1. CsNaAg4Te3 (space group No. 123): HSE06 computed smallest direct band-gap energy Eg,dir 1.15 eV
2. vanadium(IV) oxybromide (space group No. 44): r²SCAN+U+rVV10 theoretical density 4.43 g/cm³, decomposition energy ΔEd (compound minus competing phases) -25 meV atom⁻¹
3. CaPt3O6 (space group Cmmm): PBEsol, quasi-harmonic to first order orientationally averaged linear TEC α at T = 300 K (GGA-PBEsol) 5.6 ppm/K, DFT-PBEsol average linear TEC in the range 300–1000 K 7.2 ppm/K, average Grüneisen parameter at 300 K (PBEsol) 1.27
4. Cs2Ni(PO4)(OH) (space group No. 11), bands: r2scan: constrained RPA (on r²SCAN's bands without spin) on-site Coulomb repulsion U in the frontier d bands from constrained RPA 4.7 eV, cRPA Hund's coupling J for the frontier d bands 0.56 eV, cRPA U/W ratio of the frontier d bands 9.47, ion-to-ion electron-transfer cost over the orbitals' spread due to hopping 14.10
5. La2AcS4 (space group No. 122): r2SCAN theoretical density 6.03 g/cm³, decomposition energy ΔEd (compound minus competing phases) 46 meV atom⁻¹, cohesive energy of the solid 5.77 eV per atom, DOS at EF 0.88 per eV per atom
6. VReCl6 (space group P312): HSE06 computed band gap 2.04 eV
7. Pb2SiO3Cl2 (space group No. 87): r²SCAN+rVV10 theoretical density 6.20 g/cm³, decomposition energy ΔEd (compound minus competing phases) 22 meV atom⁻¹, cohesive energy of the solid 4.81 eV per atom
8. Ti8W3Rh5 (space group No. 221): r2SCAN volume 15.0 Å³/atom